| crystal | space group | method | remark | K/μ | longitudinal sound velocity [km/s] | transverse sound velocity [km/s] | Debye velocity [km/s] | T_D [K] | glass limit of κ_lat [W/(m·K)] |
|---|---|---|---|---|---|---|---|---|---|
| MgCa7 | #139 | DFT (r2SCAN) | metallic, and in good metals electrons carry most of the heat | 1.94 | 4.50 | 2.49 | 2.77 | 242 | 0.45 |
| Ga2Th | #191 | DFT (r2SCAN) | metallic, and in good metals electrons carry most of the heat | 1.49 | 4.54 | 2.70 | 2.99 | 317 | 0.70 |
| Cu2PdAsSe4 | I-4 | DFT (r2SCAN) | metallic, and in good metals electrons carry most of the heat | 5.16 | 3.84 | 1.51 | 1.71 | 181 | 0.48 |
| Pb5O8S | #14 | DFT (r2SCAN) | - | 1.82 | 2.53 | 1.43 | 1.59 | 179 | 0.43 |